{"formula": "MnNiPt6", "sg": "I4/mmm", "xc": "PBEsol", "E_f [eV/atom]": -0.16}
{"formula": "YInCO", "sg": "P63mc", "xc": "revTPSS", "E_f [eV/atom]": -1.20}
{"formula": "HgSnBi2", "sg": "Pm-3m", "xc": "r2SCAN", "E_f [eV/atom]": 0.20}
{"formula": "CuO2F", "sg": "C2221", "xc": "PBEsol", "E_f [eV/atom]": -0.67}
{"formula": "Zr5Ni2Pd", "sg": "P-4m2", "xc": "GAM", "E_f [eV/atom]": -0.09}
{"formula": "K2CaTiSe4", "sg": "P2/m", "xc": "HSE06", "E_f [eV/atom]": -1.50}
{"formula": "Ba2CaMgCd2Sb2As2", "sg": "Cm", "xc": "PBEsol", "E_f [eV/atom]": -0.80}
{"formula": "Sc6BC", "sg": "P2/m", "xc": "r2SCAN", "E_f [eV/atom]": -0.19}
{"formula": "Ti2AuAg", "sg": "I4/mmm", "xc": "SCAN", "remark": "doubtful: it includes the strain energy of another functional's geometry", "E_f [eV/atom]": -0.28}
{"formula": "CrIr4", "sg": "I4/m", "xc": "SevenNet-l3i5 (machine-learned potential)", "E_f [eV/atom]": -0.19}
{"formula": "MnGa2SbO8", "sg": "Cmmm", "xc": "HSE06", "E_f [eV/atom]": -1.49}
{"formula": "Ba2AgCd4Al3", "sg": "P-4m2", "xc": "MACE-MPA-0 (machine-learned potential)", "E_f [eV/atom]": -0.20}
{"formula": "Pt6Mn5Fe", "sg": "C2/m", "xc": "PBEsol", "remark": "doubtful", "E_f [eV/atom]": -0.16}
{"formula": "ordered Sn0.2Ge0.8Se0.8Te0.2", "sg": "R3m", "xc": "r²SCAN+rVV10", "E_f [eV/atom]": -0.19}
{"formula": "MgPt4PdSb", "sg": "P4/mmm", "xc": "r2SCAN", "E_f [eV/atom]": -0.54}
{"formula": "Nb2W4Mo3", "sg": "P-3m1", "xc": "r²SCAN+rVV10", "remark": "doubtful: it includes the strain energy of another functional's geometry", "E_f [eV/atom]": -0.05}